Computed values

* the gas-phase dissociative ionization e⁻ + TiFCl → TiF + Cl⁺ + 2 e⁻: B2GP-PLYP-D3(BJ)//ωB97X-D3(BJ) (remark: not checked against measurements) thermochemical reaction threshold ΔE(0 K) 17.88 eV
* gas-phase ion-pair formation e⁻ + GaH2(OiPr) → GaH(OiPr)⁺ + H⁻ + e⁻: r2SCAN-D4//ωB97X-D3(BJ) (remark: not checked against measurements) thermochemical reaction threshold ΔE(0 K) 9.44 eV
* gas-phase dissociative ionization e⁻ + HfEt(NMe2)2 → Hf(NMe2)2 + C2H5⁺ + 2 e⁻: r2SCAN-D4//ωB97X-D3(BJ) (remark: not checked against measurements) thermochemical reaction threshold ΔE(0 K) 11.20 eV
* the gas-phase ion-pair formation e⁻ + AsH(OH) → As(OH)⁺ + H⁻ + e⁻: ωB97M-V//ωB97X-D3(BJ) (remark: not checked against measurements) thermochemical reaction threshold ΔE(0 K) 10.37 eV